Computed values

Formula	Symmetry	Case	Method	Remark	Result
Al2 Ba3 Ge2	Immm	-	LDA	-	formation energy per atom -0.54 eV atom⁻¹
Al1 Cu2 Ga4 In1 La2	Pmm2	-	MACE-MPA-0 (machine-learned potential)	-	Voigt–Reuss–Hill shear modulus 42.90 GPa; VRH-averaged elastic modulus E 106.8 GPa; ν_VRH 0.245; polycrystalline P-wave velocity 4.341 km/s; isotropic aggregate VS 2.522 km/s; ΘD (elastic) 305.3 K
In1 O1 Sc2	R-3m	-	HSE	-	formation energy per atom -1.74 eV atom⁻¹
orthorhombic MgSiN2	-	under 2 GPa pressure	PET-OMAD-S (machine-learned potential)	-	volume 10.6 Å3/atom
Sr2AgBi	Pm-3m	-	PBEsol0	doubtful: it includes the strain energy of another functional's geometry	energy relative to the Fm-3m ordering 45.08 meV/atom
RaHg2P2	P-3m1	-	r²SCAN	-	crystal density 8.471 g/cc; mean nearest-neighbor separation 2.791 Å; lattice parameter along the a axis 4.471 Å; lattice constant c 7.805 Å; mean bond length between the Hg site and its 4 nearest neighbours 2.714 Å
YInOS2	P4/nmm	-	MACE-MPA-0 (machine-learned potential)	-	volume 19.8 Å3/atom
Ge6 S1 Se6 Sn1	R3m	-	PBEsol0	-	volume 22.6 Å3/atom
C5H8Te3	C2/c	at 2 GPa	r²SCAN+rVV10	-	hole conductivity effective mass (directional harmonic mean) 0.750 m_0
Co2 Ta1 Ti5	P-4m2	-	GGA-PBEsol	-	volume 14.5 Å3/atom
Sc6Ni3Zn3BC2	C2/m	-	N12	doubtful: it includes the strain energy of another functional's geometry	formation energy per atom -0.30 eV atom⁻¹
O8 P1 Sb1 Sc2	Cmmm	-	GGA-PBEsol	-	K0 205 GPa
Ni7 Pd9	I4/mmm	-	MS0	doubtful: a reported test of magnetic order or of stability may not show what is said of it	total magnetic moment per atom 0.06 μB/atom
Co2 Ru1 Si5 Ti1	P3m1	-	WC	-	near-Fermi-level density of states (DOS, window half-width ≈ 0.2 eV) 0.290 states/eV per atom
At2 Cl2 Cs2 Sn1	I4/mmm	-	HSE	-	computed Eg (direct) 2.125 eV; hole conductivity effective mass (directional harmonic mean) 0.339 m_0
Fe1 Mn2 Ni2 Pt1	P3m1	-	GGA-PBEsol	-	total magnetic moment per atom 1.79 μB/atom
As2 In3 La1	P-3m1	-	r²SCAN+D3(BJ)	-	volume 24.4 Å3/atom
Rb1 Rh1 S2	R-3m	-	GGA-PBEsol	-	Voigt–Reuss–Hill shear modulus 39.24 GPa; VRH-averaged elastic modulus E 99.69 GPa; elastic constant C11 154.2 GPa; elastic constant C12 47.34 GPa; elastic constant C13 43.57 GPa
C1 Pb1 Ta3	Cmcm	-	GGA-PBEsol	-	K0 158 GPa
Ni3 S4 Sn1	P-43m	-	PET-OMat-S (machine-learned potential)	-	volume 17.6 Å3/atom
Al5 Ga1 In1 P7	R3m	-	GGA-PBEsol	-	elastic constant C13 44.97 GPa; elastic constant C33 161.4 GPa; elastic constant C44 38.45 GPa; ν_VRH 0.275; hardness (Vickers, empirical estimate) 6.638 GPa; polycrystalline P-wave velocity 6.854 km/s
Cu6 Ge1 Rb2 Sn1	R3m	-	GGA-PBEsol	-	near-Fermi-level density of states (DOS, window half-width ≈ 0.2 eV) 0.305 states/eV per atom
Ti2ZnN	R-3m	+1.6% uniaxial strain along [1-100]	GGA-PBEsol	-	near-Fermi-level density of states (DOS, window half-width ≈ 0.2 eV) 0.680 states/eV per atom; mean Fermi speed 2.780 10⁵ m/s; strain energy per atom 2.117 meV/atom; uniaxial stress (tension positive) 3.418 GPa
ordered TaW0.8Mo0.2	P4/mmm	-	GGA-PBEsol	without LO-TO splitting	maximum zone-center phonon frequency (no LO-TO splitting) 231 cm⁻¹
Ge5 Si1 Ta1 Ti2	C2	-	r²SCAN+SOC	-	near-Fermi-level density of states (DOS, window half-width ≈ 0.2 eV) 0.304 states/eV per atom
stannite-type CuMn2InSe4	I-42m	uniaxial strain ε = -1% along [110]	HSE	-	mean ε_trans 0.319 %
C14H10Ga2Cl4O4	P-1	-	LDA	-	computed bandgap 2.94 eV
Ag1 Co4	I4/m	-	PET-OMat-S (machine-learned potential)	-	Voigt–Reuss–Hill shear modulus 59.48 GPa; VRH-averaged elastic modulus E 158.7 GPa; elastic constant C11 226.3 GPa; elastic constant C12 111.2 GPa; elastic constant C13 139.4 GPa; elastic constant C33 204.8 GPa
Be3 Hg1 S4	P-43m	in the unit cell of Be3HgSe4	HSE	-	K0 42 GPa
LaFeGa5	P4/mmm	-	PET-OMat-S (machine-learned potential)	not the ground state	elastic constant C44 53.67 GPa; ν_VRH 0.221; polycrystalline P-wave velocity 4.548 km/s; isotropic aggregate VS 2.722 km/s; ΘD (elastic) 335.5 K
Sr2Fe2BiSbN	Cm	-	GGA-PBEsol	-	total magnetic moment per atom 0.00 μB/atom
Br2 Hf1 I4 In2	C2/m	under biaxial strain of +3% in the (100) plane	HSE	-	first-shell Hf bond distance (max.) 2.869 Å; lattice strain perpendicular to the (100) planes -1.869 %